In the lab, CrS (monoclinic, C2/c) shows a formation enthalpy of -155.65 kJ/mol (298 K). With r2SCAN, we obtain for CrS (chromous sulfide) (space group Cccm) an energy of formation of -0.80 eV per atom.
With phonons alone in r²SCAN, at 300 K, we obtain for Cu2Pd2Ba3 (space group R-3m) (spin-orbit: if heavy) a phonon-limited resistivity at 300 K of 24.74 μΩ cm and a mean free path of electrons at 300 K in r2SCAN, with any correction for spin-orbit coupling of 10.8 nm.